Task: estimate the r2SCAN meta-GGA result for InVO2 (space group C2/m).
Answer: Curie–Weiss temperature -6.9 K

Task: estimate the r2SCAN+rVV10 shifted to the HSE06 gap result for C$_{15}$H$_{23}$NO$_{5}$ (space group #1).
Answer: constringence 8.8

Q: What does HSE06 hybrid DFT give for the point defect S$_\text{As}$ in IrSbAs (space group #14) (remark: further charges may be stable)?
A: The (+/−) charge transition level above the VBM is 0.85 eV and the (+/−) charge transition level below the CBM is 0.42 eV.

Task: estimate the HSE06 + SOC result for mobile electrons in Bi$_{2}$Ge$_{3}$S$_{6}$ (space group #12).
Answer: maximum power factor divided by relaxation time at 300 K 4.2 ×10¹⁰ W/(m K² s), maximum power factor divided by relaxation time at 600 K 9.0 ×10¹⁰ W/(m K² s) and maximum power factor divided by relaxation time at 900 K 16 ×10¹⁰ W/(m K² s)

Q: What does DD-RSH-CAM give for the point defect V$_\text{S}$ in stannite CuZn$_{2}$InS$_{4}$?
A: The (2+/0) charge transition level above the VBM is 0.91 eV and the (2+/0) charge transition level below the CBM is 1.80 eV.

Q: What does r2SCAN meta-GGA give for Au-197 Moessbauer spectrometry of intermetallic YbMgAu (space group #62)?
A: The Mössbauer quadrupole splitting of gold is 1.74 mm/s, the main component V$_{zz}$ of the EFG tensor at Au is 14.5 ×10²¹ V/m² and the (V$_{xx}$ − V$_{yy}$)/V$_{zz}$ at the Au site is 0.90.

Task: estimate the r2SCAN meta-GGA result for Ag$_{2}$AlBS$_{4}$ (space group #82).
Answer: per-axis rms displacement of Ag atoms from equilibrium at 0 K 0.052 Å, per-axis rms displacement of Al atoms from equilibrium at 0 K 0.051 Å, per-axis rms displacement of B atoms from equilibrium at 0 K 0.060 Å and per-axis rms displacement of S atoms from equilibrium at 0 K 0.050 Å

Q: What does HSE06 + SOC give for holes in the valence band of ilmenite sodium metabismuthate (space group #148) (remark: The holes are so heavy that they may hop rather than move in bands, which the calculation assumes)?
A: The Seebeck coefficient at 600 K and a carrier concentration of 1e+18 cm⁻³ is 896 μV K⁻¹, the Seebeck coefficient at 600 K and a carrier concentration of 1e+19 cm⁻³ is 697 μV K⁻¹, the Seebeck coefficient at 600 K and a carrier concentration of 1e+20 cm⁻³ is 499 μV K⁻¹ and the Seebeck coefficient at 600 K and a carrier concentration of 1e+21 cm⁻³ is 301 μV K⁻¹.

Task: estimate the r2SCAN meta-GGA result for NiPd4Au (space group Pmmm).
Answer: mean atoms-in-molecules (AIM) charge on Ni 0.40 e, mean atoms-in-molecules (AIM) charge on Pd -0.07 e and mean atoms-in-molecules (AIM) charge on Au -0.13 e

Task: estimate the r2SCAN+rVV10 result for the BaTe(100) [Fm-3m]/GeO$_{2}$(10-11) [P3$_{1}$21] interface.
Answer: ideal work of separation 0.58 J/m^2 and interface dipole barrier -1.54 eV

Task: estimate the r2SCAN + SOC result for holes in the valence band of Rb$_{4}$Mg$_{3}$H$_{10}$ (rubidium magnesium hydride) (space group #64).
Answer: maximum power factor divided by relaxation time at 900 K 19 ×10¹⁰ W/(m K² s)

Q: What does r2SCAN+rVV10 give for Au-197 Moessbauer spectrometry of La$_{2}$AuInTe$_{5}$ (lanthanum gold indium telluride) (space group #36)?
A: The Mössbauer quadrupole splitting of gold is 2.88 mm/s, the main component V$_{zz}$ of the EFG tensor at Au is 27.0 ×10²¹ V/m² and the (V$_{xx}$ − V$_{yy}$)/V$_{zz}$ at the Au site is 0.19.